Calculated properties

At the ωB97X-D3(BJ) level, gaseous P(OEt)⁻ (doublet, anion of: ethoxophosphorus) shows a Hirshfeld charge on the P atom of -0.62 e, a Hirshfeld charge on the ethoxo ligand of -0.39 e, a Hirshfeld spin population on the P atom of 0.86 and a Hirshfeld spin population on the ethoxo ligand of 0.14.
According to ωB97X-D3(BJ), gaseous PS⁻ (triplet, anion of: phosphorus monosulfide) has a Hirshfeld charge on the P atom of -0.47 e, a Hirshfeld charge on the S atom of -0.53 e, a Hirshfeld spin population on the P atom of 1.42 and a Hirshfeld spin population on the S atom of 0.58.
At the ωB97X-D3(BJ) level, gaseous P(NH2)2⁻ (singlet, anion of: diamidophosphorus) shows a Hirshfeld charge on the P atom of -0.47 e and a Hirshfeld charge on each amido ligand of -0.27 e.
At the ωB97X-D3(BJ) level, gaseous P(O)H⁺ (doublet, cation of: hydridooxophosphorus) shows a Hirshfeld charge on the P atom of 0.87 e, a Hirshfeld charge on the O atom of -0.04 e, a Hirshfeld charge on the H atom of 0.17 e, a Hirshfeld spin population on the P atom of 0.39, a Hirshfeld spin population on the O atom of 0.41 and a Hirshfeld spin population on the H atom of 0.20.
At the ωB97X-D3(BJ) level, gaseous P(O)H⁻ (doublet, anion of: hydridooxophosphorus) shows a Hirshfeld charge on the P atom of -0.34 e, a Hirshfeld charge on the O atom of -0.54 e, a Hirshfeld charge on the H atom of -0.12 e, a Hirshfeld spin population on the P atom of 0.70, a Hirshfeld spin population on the O atom of 0.26 and a Hirshfeld spin population on the H atom of 0.04.
At the ωB97X-D3(BJ) level, gaseous PH2(NCO) (name: (isocyanato)phosphine) shows a Hirshfeld charge on the P atom of 0.18 e, a Hirshfeld charge on each H atom of 0.00 e and a Hirshfeld charge on the isocyanato ligand of -0.18 e.
According to ωB97X-D3(BJ), gaseous PH⁻ (doublet, anion of: phosphorus monohydride) has a Hirshfeld charge on the P atom of -0.89 e, a Hirshfeld charge on the H atom of -0.11 e, a Hirshfeld spin population on the P atom of 0.96 and a Hirshfeld spin population on the H atom of 0.04.
According to ωB97X-D3(BJ), gaseous PH2Br⁻ (doublet, anion of: bromophosphine) has a Hirshfeld charge on the P atom of -0.22 e, a Hirshfeld charge on each H atom of -0.04 e, a Hirshfeld charge on the Br atom of -0.69 e, a Hirshfeld spin population on the P atom of 0.73, a Hirshfeld spin population on each H atom of 0.02 and a Hirshfeld spin population on the Br atom of 0.22.